Task: estimate the r²SCAN result for Ge2La2N5V (C2, #5).
Answer: D_calc 5.50 g/cm3, energy above the convex hull of competing phases 150 meV/atom and cohesion energy 5.36 eV atom⁻¹

Task: estimate the r2SCAN+rVV10 result for Mg5CrAs4 (Pmmn).
Answer: D_calc 3.41 g/cm3, energy above the convex hull of competing phases 109 meV/atom, cohesion energy 3.10 eV atom⁻¹ and DOS(EF) 0.17 per eV per atom

Task: estimate the r²SCAN result for perovskite praseodymium cobalt oxide (Pnma, #62).
Answer: D_calc 7.56 g/cm3
In experiments on it, the density is 7.575 g/cm³ (perovskite, from unit-cell volume).

Task: estimate the r²SCAN result for Ba2Sc2Te5 (Immm, #71).
Answer: D_calc 5.46 g/cm3, energy above the convex hull of competing phases 36 meV/atom and cohesion energy 4.33 eV atom⁻¹

Q: What does r2SCAN+rVV10 give for AuGe2RhS6 (Pbcn, #60)?
A: The D_calc is 5.32 g/cm3, the energy above the convex hull of competing phases is 150 meV/atom, the cohesion energy is 3.91 eV atom⁻¹ and the DOS(EF) is 0.03 per eV per atom.

Task: estimate the r2SCAN+U result for BaMnF4 (barium manganese tetrafluoride) (Cmc2_1, #36).
Answer: D_calc 4.66 g/cm3 and energy above the convex hull of competing phases -5 meV/atom
In experiments on it, the density is 4.634 g/cm³ (orthorhombic, single crystal, 298 K, X-ray lattice constants).

Task: estimate the r²SCAN result for KLaNa13O20Si4Tc (I-4, #82).
Answer: D_calc 3.14 g/cm3 and cohesion energy 4.84 eV atom⁻¹

Task: estimate the r2SCAN+rVV10 result for Cu(SCN)2 (cupric thiocyanate) (P-1, #2).
Answer: D_calc 2.56 g/cm3, energy above the convex hull of competing phases 341 meV/atom and cohesion energy 4.80 eV atom⁻¹
Experiment gives Cu(SCN)2 (P-1) a density of 2.356 g/cm³.

Task: estimate the r²SCAN result for GaRb2S4Tl (I-42m, #121).
Answer: D_calc 4.41 g/cm3, energy above the convex hull of competing phases 47 meV/atom and cohesion energy 3.26 eV atom⁻¹

Q: What does r2SCAN+U give for CuTiO3 (Cc)?
A: The D_calc is 5.16 g/cm3 and the energy above the convex hull of competing phases is 89 meV/atom.

Task: estimate the r2SCAN+rVV10 result for F7NbSc (Cmmm, #65).
Answer: D_calc 3.20 g/cm3, energy above the convex hull of competing phases -3 meV/atom and cohesion energy 5.63 eV atom⁻¹

Task: estimate the r²SCAN result for As2Au2BaO8 (P-1, #2).
Answer: D_calc 6.41 g/cm3, energy above the convex hull of competing phases 52 meV/atom and cohesion energy 4.18 eV atom⁻¹

Task: estimate the r2SCAN+rVV10 result for TiTeF8 (P21/c).
Answer: D_calc 3.58 g/cm3, energy above the convex hull of competing phases 13 meV/atom and cohesion energy 4.40 eV atom⁻¹

Q: What does r²SCAN give for Cu3O5Zn2 (C2, #5)?
A: The D_calc is 5.93 g/cm3, the energy above the convex hull of competing phases is 32 meV/atom and the cohesion energy is 3.97 eV atom⁻¹.

Q: What does r²SCAN give for Fe8Hf2TaZr (P3m1, #156)?
A: The D_calc is 10.35 g/cm3, the energy above the convex hull of competing phases is 19 meV/atom, the cohesion energy is 5.49 eV atom⁻¹ and the DOS(EF) is 0.58 per eV per atom.

Task: estimate the r2SCAN+rVV10 result for Hg2Se (C2/c).
Answer: D_calc 9.77 g/cm3, energy above the convex hull of competing phases 45 meV/atom, cohesion energy 1.50 eV atom⁻¹ and DOS(EF) 0.07 per eV per atom

Q: What does r²SCAN give for CaLiP (P6_3/mmc, #194)?
A: The D_calc is 2.24 g/cm3, the energy above the convex hull of competing phases is 27 meV/atom and the cohesion energy is 3.53 eV atom⁻¹.

Task: estimate the r²SCAN result for MnSi2P4 (Cm).
Answer: D_calc 3.53 g/cm3, energy above the convex hull of competing phases 102 meV/atom, cohesion energy 3.93 eV atom⁻¹ and DOS(EF) 0.17 per eV per atom

Q: What does r²SCAN give for AlSi (P-3, #147)?
A: The D_calc is 2.48 g/cm3, the energy above the convex hull of competing phases is 79 meV/atom, the cohesion energy is 4.05 eV atom⁻¹ and the DOS(EF) is 0.23 per eV per atom.

Q: What does r2SCAN+rVV10 give for NaMgAlIrO6 (P312)?
A: The D_calc is 4.85 g/cm3 and the cohesion energy is 5.08 eV atom⁻¹.

Q: What does r²SCAN give for Ba2GaO3 (Cmc2_1, #36)?
A: The D_calc is 5.59 g/cm3 and the cohesion energy is 5.03 eV atom⁻¹.

Task: estimate the r2SCAN+rVV10 result for PtRh2Se5 (P-1, #2).
Answer: D_calc 8.61 g/cm3, energy above the convex hull of competing phases 29 meV/atom and DOS(EF) 0.12 per eV per atom

Task: estimate the r²SCAN result for ferroelectric orthorhombic zirconium oxide.
Answer: D_calc 5.99 g/cm3, energy above the convex hull of competing phases 17 meV/atom and cohesion energy 7.52 eV atom⁻¹
In the lab, ZrO2 (P21/c) shows a cohesive energy of 7.59 eV per atom (atomization enthalpy at 298 K, from measured heats, thermochemical cycle). In the lab, ZrO2 (monoclinic, P21/c) shows a density of 5.65 g/cm³.

Task: estimate the r2SCAN+rVV10 result for Au2CdSiTe4 (I-42m, #121).
Answer: D_calc 7.14 g/cm3, energy above the convex hull of competing phases 87 meV/atom, cohesion energy 3.08 eV atom⁻¹ and DOS(EF) 0.00 per eV per atom